Task: estimate the r2SCAN result for a (010) slab of ScNiCu (space group Cmcm, #63) (non-spin-polarized).
Answer: E_vac − E_F 2.66 eV

Q: What does r2SCAN give for a (010) slab of Sr2Ga3 (space group Cmcm, #63)?
A: The E_vac − E_F is 2.53 eV.

Q: What does r2SCAN give for a (111) slab of Hf2In (space group I4/mcm, #140)?
A: The E_vac − E_F is 4.00 eV.

Q: What does PBEsol give for the (001) surface of Ti4Zn2O (space group C2/m)?
A: The E_vac − E_F is 4.13 eV.

Q: What does r2SCAN give for the (111) surface of Fe2Al3Si (space group Fd-3m)?
A: The E_vac − E_F is 4.44 eV.

Q: What does r2SCAN give for a (100) slab of CrGeO4 (space group I4_1md, #109)?
A: The E_vac − E_F is 6.22 eV.

Q: What does r2SCAN give for the (001) surface of CsAg2In (space group Pmmn)?
A: The E_vac − E_F is 1.50 eV.

Q: What does r2SCAN+rVV10 give for the (114) surface of HfZr2Rh3 (space group Immm)?
A: The E_vac − E_F is 4.07 eV.

Q: What does r2SCAN give for a (112) slab of Pd5AuTe (space group P4/mmm, #123)?
A: The E_vac − E_F is 5.00 eV.

Q: What does r2SCAN give for a (112) slab of NbCuSi2 (space group P4/nmm, #129)?
A: The E_vac − E_F is 4.68 eV.

Q: What does r2SCAN give for a (310) slab of W4Mo (space group I4/m, #87)?
A: The E_vac − E_F is 4.81 eV.

Q: What does PBEsol give for a (110) slab of Tl2PbBi (space group P4mm, #99)?
A: The E_vac − E_F is 3.88 eV.

Q: What does r2SCAN give for the (221) surface of Hf2TiSi2 (space group P4/mbm)?
A: The E_vac − E_F is 4.02 eV.

Task: estimate the r2SCAN result for a (310) slab of Fe2Co13 (space group C2/m, #12).
Answer: E_vac − E_F 4.53 eV

Q: What does r2SCAN give for a (10-10) slab of TiWSi (space group P-62m, #189)?
A: The E_vac − E_F is 4.36 eV.

Q: What does r2SCAN give for a (213) slab of V2Ru (space group I4/mmm, #139)?
A: The E_vac − E_F is 4.16 eV.

Task: estimate the r2SCAN result for a (10-10) slab of Ru2IrO6 (space group P321, #150).
Answer: E_vac − E_F 5.46 eV

Q: What does r2SCAN give for a (001) slab of Nb2Mo (space group I4/mmm, #139)?
A: The E_vac − E_F is 3.77 eV.

Q: What does r2SCAN+rVV10 give for the (001) surface of LaZrRh (space group P4/nmm)?
A: The E_vac − E_F is 2.63 eV.

Q: What does r2SCAN give for a (-212) slab of Zr7N8 (space group P-1, #2)?
A: The E_vac − E_F is 2.30 eV.

Task: estimate the r2SCAN+rVV10 result for a (0001) slab of Hf3Sn (space group P6_3/mmc, #194).
Answer: E_vac − E_F 4.31 eV

Task: estimate the r2SCAN+rVV10 result for a (110) slab of rock salt tin arsenide (space group Fm-3m, #225).
Answer: E_vac − E_F 4.64 eV

Q: What does r2SCAN+rVV10 give for a (102) slab of ThCr2Si2C (space group P4/mmm, #123)?
A: The E_vac − E_F is 3.88 eV.

Q: What does r2SCAN+rVV10 give for a (11-23) slab of hcp thallium metal?
A: The E_vac − E_F is 3.69 eV.
Experimentally, Tl (P63/mmc) has a work function of 3.7 eV (average of many determinations).